First-principles data

Task: estimate the SevenNet-l3i5 (machine-learned potential) result for RuCu3Al3 [R3m].
Answer: formation energy -0.20 eV per atom

Task: estimate the DFT-r2SCAN result for ordered In0.375Ga0.625As [R3m, #160] (at a pressure of 2 GPa).
Answer: change in volume -2.881 %

Task: estimate the DFT-PBEsol result for Al5Ga3P4As4 [Cm, #8].
Answer: formation energy -0.23 eV per atom

Q: What does DFT-PBEsol give for PtMn7 [P-6m2, #187]?
A: The bulk modulus is 310 GPa.

Task: estimate the DFT-PBEsol result for CsMgIrCl6 [P312, #149].
Answer: lattice constant a 6.257 Å, lattice constant c 7.802 Å, density 3.529 g/cm³ and mean distance to the nearest neighbour 2.477 Å

Task: estimate the SevenNet-0 (machine-learned potential) result for MnCo2In3 [P4/mmm, #123].
Answer: formation energy 0.15 eV per atom

Q: What does PET-OMat-S (machine-learned potential) give for Mn2CuPb [F-43m, #216]?
A: The lowest optical phonon at the zone centre (negative if imaginary) is 110.3 cm⁻¹.

Task: estimate the DFT-HSE06 result for Zr3NbCN3 [Amm2].
Answer: computed band gap 0.00 eV

Q: What does DFT-HSE06 give for KGdTe2 [R-3m, #166] (+1% uniaxial deformation along [1-100])?
A: The net magnetic moment is 1.75 μB per atom.

Q: What does DFT-PBEsol give for PbRuO3 [P63/mmc]?
A: The computed band gap is 0.00 eV.

Q: What does SevenNet-0 (machine-learned potential) give for HfIrAu [Cmcm] (remark: without LO-TO splitting)?
A: The highest zone-center phonon frequency is 147 cm⁻¹.

Q: What does DFT-r2SCAN give for TaTiIr10 [Pmmm, #47] (biaxial ε∥ = -2%, (001) plane)?
A: The volume is 14.2 Å³ per atom.

Q: What does BEEF-vdW give for MnRh2Cd4 [P4/mmm, #123]?
A: The density of states within about 0.4 eV of the Fermi level is 0.568 states/eV per atom and the largest spin moment on one atom is 3.925 μB.

Q: What does DFT-PBEsol give for Ga2CrTeO8 [Cmmm, #65] (lattice fixed to that of In2CrTeO8)?
A: The density of states within about 0.4 eV of the Fermi level is 0.201 states/eV per atom, the spin polarisation near the Fermi level is 86.82 % and the largest spin moment on one atom is 2.048 μB.

Q: What does DFT-PBEsol give for Ca2NCl [R-3m, #166] (+4.5% shear deformation between [1-100] and [11-20])?
A: The energy relative to the unstrained cell is 5.684 meV/atom and the shear stress is 2.174 GPa.

Task: estimate the vdW-DF2 result for CaH2F4 [Fddd, #70].
Answer: volume 11.2 Å³ per atom